Simulation summary

## amorphous La2Si2O7, reaction La-O + CH3OH → La-OCH3 + H-O of one molecule with one La-O bond, at one 2.51 Å bond picked as typical, with the attacked La bonded to 7 O, and the leaving O to 1 Si and 2 La at angles of 97° and 136° to the bond, in the product
r2SCAN+rVV10 results
remark: a learned potential made the glass; other bonds change too; the molecule falls apart with no barrier
partial charge of the attacked lanthanum from Bader analysis: 2.18 e
Bader charge q(O) of the leaving atom: -1.51 e
Bader charge of the oxygen from the molecule: -1.24 e
QTAIM charge of the transferred H atom: 0.65 e

## hydroxylated monoclinic-phase HfO2 (-111), OH site density 2.3 per nm² terminal plus 2.3 per nm² bridging, reaction W(CO)6 → W(CO)5* + CO (neutral ligand's displacement), periodic surface cell, 1.31 nm²
transition-state theory on HSE06-D3(BJ)//r2SCAN+rVV10 results
remark: not checked against measurements; the barrier may be largely the molecule's release from another site
log10 of the reaction rate per free site in s⁻¹ from the gas at 1 Torr and 100 °C: -5.9
log10 of the reaction rate per free site in s⁻¹ from the gas at 1 Torr and 200 °C: -4.7
log10 of the reaction rate per free site in s⁻¹ from the gas at 1 Torr and 300 °C: -3.8
log10 of the reaction rate per free site in s⁻¹ from the gas at 1 Torr and 400 °C: -3.2

## zinc-blende gallium(III) arsenide, interstitial phosphorus atom, in the q = +1 charge state
HSE06 (partly with r2SCAN force constants) + T-matrix results
remark: not checked against measurements; the defect's scattering is probably a little low; a charged defect's resonance can depend on the cell's size; from a small supercell, whose images affect the defect strongly
lowest phonon resonance frequency (sharp or broad resonance) in the scattering phase shifts: 1.4 THz

## TiN(100) surface, no adsorbates or surface termination groups, reaction H2O → OH* + H* (dissociative adsorption), periodic surface cell, 1.16 nm²
RPBE//r2SCAN+rVV10 results
remark: r2SCAN+rVV10 missed its lab check on barriers; its electronic state is in doubt
E_a from the adsorbed state: 0.47 eV
relative energy of the transition state (zero = separated reactants): 0.29 eV
ΔE‡_rev: 0.24 eV